Task: estimate the r2SCAN result for a Zn atom (bonded to 4 O; 2.41 Å from the defect) at an O vacancy with one H 2.4 Å away (charge -1; as H on metal; the missing O was bonded to 1 In, 1 Ga and 2 Zn; the metals nearest to the vacant site are Zn at 1.5 Å, Zn at 1.6 Å, In at 2.0 Å, Ga at 3.0 Å and Ga at 3.6 Å) in amorphous mixed oxide of indium, gallium and zinc in the atomic proportions 1:1:2 (remark: such values missed their lab check; a learned potential made the glass; it may ionize in a larger cell; metals trap two of the electrons, and in HSE06 such forms are almost never as stable as charge +1; includes a lasting rearrangement of the glass).
Answer: quadrupole coupling C_Q of ⁶⁷Zn -20.1 MHz and field-gradient asymmetry η 0.24

Q: What does r2SCAN give for an extra Ni atom in amorphous ZnSnO3 (charge +2, Fermi level at mid-gap, mean over cells' lowest sites) (remark: not checked against measurements; a learned potential made the glass)?
A: The solution energy (against bulk Ni) is -1.40 eV and the solution energy (against a free Ni atom) is -5.99 eV.

Task: estimate the rev-vdW-DF2 result for the C adatom on the Al-terminated Al3Ti(110) surface (carbon in the energetically favored site, area density 1.4 nm⁻²) (remark: this method missed its lab check on pure metals).
Answer: adsorption energy (C taken from gaseous CH4 minus 2 H2, negative if exothermic) 2.16 eV

Q: What does r2SCAN give for a complex of the oxygen self-interstitial and interstitial hydrogen (O(i)–H(i)) in m-hafnium dioxide (total magnetization (μB): 1 for q = 0, 0 for q = -1) (remark: one charge is never the lowest (negative U); such barriers missed their lab check, and real ones can be far lower)?
A: The classical capture barrier from the configuration-coordinate curves (electron capture at charge 0) is 0.61 eV.

Task: estimate the r2SCAN result for an O atom (neighbours Ga at 1.81 Å (which has 4 O), Zn at 1.93 Å (4 O), Zn at 1.95 Å (4 O); 2.73 Å from the defect) at an O vacancy with one H 3.6 Å away (charge -1; as H on metal; the missing O was bonded to 1 Ga and 3 Zn; the metals nearest to the vacant site are Zn at 1.2 Å, Ga at 1.6 Å, Zn at 2.4 Å, Ga at 3.0 Å and Ga at 3.5 Å) in amorphous mixed oxide of indium, gallium and zinc in the atomic proportions 1:3:2 (remark: such values missed their lab check; a learned potential made the glass; metals trap two of the electrons, and in HSE06 such forms are almost never as stable as charge +1).
Answer: quadrupole coupling C_Q of ¹⁷O 5.49 MHz and field-gradient asymmetry η 0.16

Q: What does HSE06 on r²SCAN geometries give for an O atom (neighbours Zn at 1.93 Å (which has 4 O), Zn at 2.04 Å (5 O), Zn at 2.05 Å (5 O), Zn at 2.14 Å (5 O); 2.7 Å from the defect) at interstitial H (charge -1; as H on metal; nearest metals Zn at 1.6 Å, Zn at 1.8 Å, Zn at 2.7 Å, Zn at 3.0 Å and Ga at 3.1 Å) in amorphous mixed oxide of indium, gallium and zinc in the atomic proportions 1:1:4 (remark: such values missed their lab check; a learned potential made the glass; usually not the lowest form at this charge)?
A: The quadrupole coupling C_Q of ¹⁷O is 2.75 MHz and the field-gradient asymmetry η is 0.78.

Q: What does PW6B95-D3(BJ)//ωB97X-D3(BJ) give for the gas-phase addition Nb((CH3)3CN)(N(CH3)2)3 + CH3OH → Nb((CH3)3CNH)(N(CH3)2)3(CH3O) (remark: not checked against measurements)?
A: The activation enthalpy at 298 K (from separated reactants, singlet path) is 23.2 kJ/mol.

Q: What does DD-PBE0 on HSE06 geometries give for a complex of nitrogen replacing oxygen and gallium replacing aluminum (N(O)–Ga(Al)) in α-aluminium oxide (R-3c) (charge +2, spin 1/2, about C1 symmetry, nucleus: O with 3 Al at 1.87 to 2.06 Å and 1 Ga at 2.01 Å, 2.54 Å from the atom with the most spin)?
A: The isotropic ¹⁷O hyperfine coupling a is -7.75 MHz, the axial ¹⁷O hyperfine coupling b (A∥ = a + 2b) is -8.29 MHz, the quadrupole coupling eQVzz/h of ¹⁷O is 2.29 MHz and the net spin on the atom (in its Voronoi cell) is 0.047 electrons.